First-principles data

| Compound | System | Theory | Remark | Vacuum level of the positively polarized surface relative to the negatively polarized surface [eV] |
|---|---|---|---|---|
| a free-standing (011) film of 5 cation layers cut from polar orthorhombic (Pmn21) HfO2 | indexed on a 3.4 × 5.1 × 3.8 Å cell, with 1 × (F⁻ added on the positive face and O replaced by F on the negative face) per 43 Å² cell | LDA on r2SCAN+rVV10 geometries | not checked against measurements; it may have no barrier to the lower form; only metastable | 0.38 |
| a free-standing (001) film of 3 cation layers cut from polar orthorhombic (Pca21) Hf0.5Zr0.5O2 | polar axis c, Hf and Zr in alternate planes, bare | LDA on r2SCAN+rVV10 geometries | not checked against measurements; it may have no barrier to the lower form; only metastable | -2.17 |
| freestanding (0001)-oriented film of wurtzite AlN (P63mc, 6 cation layers thick) | 2×2 surface unit cell (33 Å²) with 2 each of NH2⁻ and H⁺ adsorbed on the positive and negative sides, respectively | r2SCAN on r2SCAN+rVV10 geometries | not checked against measurements; unsure, as the film's gap is nearly or fully closed in r2SCAN+rVV10; sensitive to the arrangement of H | -3.75 |
| freestanding (0001)-oriented film of wurtzite GaN (P63mc, 10 cation layers thick) | 3 each of F⁻ and H⁺ adsorbed on the positive and negative surfaces, respectively, per 2×2 cell of 35 Å² | LDA on r2SCAN+rVV10 geometries | not checked against measurements; sensitive to the arrangement of H | 3.79 |
| Pca2_1 ZrO2 (011) slab in vacuum (8 cation layers) | 1 adsorbed H2O per face in a 38 Å² cell, negative face given 1 H⁺ taken from the positive face, polar direction c | PBEsol on r2SCAN+rVV10 geometries | not checked against measurements; sensitive to the arrangement of H | 0.04 |